- Ti2C(100) slab (Pnma, orthorhombic), 19.8 Å thick layer: r²SCAN+D3(BJ)-ATM E_surf 3.07 J/m2
- MnCo2Ga3 (P4/mmm, tetragonal), Co_Mn^{×}, 24-atom host supercell: DFT (PBEsol) density of electronic states g(E) within roughly 0.4 eV on either side of the Fermi level 0.608 states/eV per atom, spin polarization P close to the Fermi level -13.50 %, net spin magnetic moment per cell 6.332 μ_B, maximum local spin moment 2.316 μ_B
- TiMnS4 (P2/m, monoclinic), two-dimensional structure, 1L: HSE06 hybrid DFT maximum local spin moment 3.344 μ_B
- In2GaAl2As5 (C2): r²SCAN+rVV10 (remark: doubtful: it includes the strain energy of another functional's geometry) ΔEf -0.47 eV atom⁻¹
- Ba2Pb6Se5S3 (I4/mmm, tetragonal): r2SCAN meta-GGA direction-averaged hole mass mh (harmonic mean) 0.175 m_0
- La2PTe (Pmmn, orthorhombic): DFT (PBEsol) speed of sound (shear waves, polycrystal) 2.441 km s⁻¹, Debye temperature from elastic wave velocities 261.5 K
- CaLaY2In8 (R3m): r2SCAN meta-GGA ΔEf -0.50 eV atom⁻¹
- Y3Zn2Ga4 (C2/m, monoclinic): r²SCAN+rVV10 density of electronic states g(E) within roughly 0.4 eV on either side of the Fermi level 0.441 states/eV per atom
- Ba5V5O14 (P-3m1, trigonal): DFT (PBEsol) (remark: doubtful) ΔEf -2.76 eV atom⁻¹
- HfSi3Ge3C7 (Cm, monoclinic): r2SCAN meta-GGA mixing enthalpy with respect to Imm2 HfSi6C7 and Imm2 HfGe6C7 2.335 meV atom⁻¹
- Sr2Au3Sn4Ge (P-4m2), neutral Sn interstitial, 30-atom cell: r2SCAN meta-GGA (remark: doubtful) density of electronic states g(E) within roughly 0.4 eV on either side of the Fermi level 0.350 states/eV per atom
- NpBr3(0001) slab (P63/m, hexagonal), 6.5 Å thick layer: HISS (remark: doubtful) electron affinity χ 3.19 eV
- wurtzite MgTe, Fe_Mg, 1/24 substitution: DFT-LDA (remark: doubtful: it includes the strain energy of another functional's geometry) substitution energy E_sub 3.18 eV
- beta-ZrSi(100) slab (Cmcm, orthorhombic), 5.6 Å thick layer: TM density of electronic states g(E) within roughly 0.2 eV on either side of the Fermi level 0.767 states/eV per atom
- BaAg2Zn2(100) slab (I4/mmm, tetragonal), 9.4 Å thick layer: WC E_surf 0.94 J/m2
- MgHgZn2Se4 (I-42m, tetragonal): DD-r²SCANH theoretical widest band gap in the vicinity of the Fermi level 2.308 eV, theoretical energy gap between occupied and unoccupied states 2.308 eV